- gaseous ZrCp(NMe2), name: (cyclopentadienyl)(dimethylamido)zirconium: ωB97M-V//ωB97X-D3(BJ) Zr 4d AO contribution to the ionized MO (vertical ionization) 52 %, Zr 5s AO contribution to the ionized MO (vertical ionization) 41 %, root-mean-square (RMS) radius of the orbital from which the electron is removed in vertical ionization 1.9 Å
- gaseous Zr(NMe2)3, name: tris(dimethylamido)zirconium: ωB97M-V//ωB97X-D3(BJ) Zr 4d AO contribution to the ionized MO (vertical ionization) 63 %, Zr 5s AO contribution to the ionized MO (vertical ionization) 30 %, root-mean-square (RMS) radius of the orbital from which the electron is removed in vertical ionization 1.8 Å